Calculated properties

DFT (LDA) predicts that orthorhombic YMoO₃ in Pnma, #62 (remark: not the ground state; doubtful: it includes the strain energy of another functional's geometry) has a formation energy per atom of -2.88 eV atom⁻¹. PET-MAD-S 1.6 (machine-learned potential) gives monoclinic SrCa₄S₅ in C2/m, #12 a Voigt–Reuss–Hill shear modulus of 38.63 GPa, a Hill-averaged Young's modulus of 94.79 GPa, a Poisson's ratio (Hill) of 0.227, a polycrystalline longitudinal sound velocity of 6.236 km/s, an isotropic aggregate VS of 3.706 km/s and a ΘD (elastic) of 422.9 K. DFT (r2SCAN) predicts that indium on the magnesium site (In_Mg) in tetragonal MgTi₂Sn in P4/mmm, #123 (1 in 8) has a cell parameter a of 4.169 angstrom, a lattice parameter c of 4.303 angstrom, an average nearest-neighbor distance at the 12-coordinate dopant site of 2.985 angstrom and a volumetric strain based on volume per atom of 0.265 %. SevenNet-l3i5+D3(BJ) (machine-learned potential) gives tetragonal ZrGeO₄ in I4₁/amd, #141 a wavenumber of the lowest-lying optical phonon at the Brillouin zone centre (negative if imaginary) of 105.3 cm⁻¹.